Simulation summary

compound	space group	functional	compression modulus [GPa]
TaWSi3P	Amm2	DFT-r2SCAN	206